Calculated properties

K2PtS2 (Immm) / GGA-PBEsol (remark: doubtful) / directionally averaged hole effective mass (harmonic mean): 1.477 m_e
Ba2InAsO6 (Fm-3m, no. 225) / HISS+SOC (remark: doubtful) / directionally averaged hole effective mass (harmonic mean): 1.280 m_e
AuAlS2 (Pccm, no. 49) / r²SCAN+rVV10+SOC / directionally averaged hole effective mass (harmonic mean): 0.298 m_e
Mg2LaCdP3 (P6_3/mmc, no. 194) / r²SCAN / directionally averaged hole effective mass (harmonic mean): 0.280 m_e
GaSc4N5 (Imm2, no. 44) / GGA-PBEsol / directionally averaged hole effective mass (harmonic mean): 2.382 m_e / Hill-averaged shear modulus GH: 46.38 GPa / VRH Young's modulus: 126.4 GPa / ν_VRH: 0.362 / vL (polycrystal): 7.420 km/s
Cs2BaH4 (I4/mmm, no. 139) / OFR2 / directionally averaged hole effective mass (harmonic mean): 1.190 m_e
PdSiS3 (C2/m) / r²SCAN+rVV10 / directionally averaged hole effective mass (harmonic mean): 1.377 m_e / highest zone-center phonon frequency of the computed cell: 569.8 cm⁻¹
TlSe-type KInS2 (I4/mcm, no. 140) / optB88-vdW / directionally averaged hole effective mass (harmonic mean): 1.026 m_e
RbKCd2Sb2 (P-3m1) / r²SCAN / directionally averaged hole effective mass (harmonic mean): 0.075 m_e
BaTaNO2 (P4mm, no. 99) / GGA-PBEsol / directionally averaged hole effective mass (harmonic mean): 0.498 m_e / Hill-averaged shear modulus GH: 96.21 GPa / VRH Young's modulus: 236.6 GPa / C11: 359.2 GPa / C12: 113.1 GPa / C13: 94.68 GPa
Hg5S4Se (I-4, no. 82) / HLE17 (remark: doubtful: the gap is so narrow that the bands may be inverted) / directionally averaged hole effective mass (harmonic mean): 0.089 m_e
Zn2Sn2SbP3 (C2) / GGA-PBEsol (remark: doubtful: the gap is so narrow that the bands may be inverted) / directionally averaged hole effective mass (harmonic mean): 0.078 m_e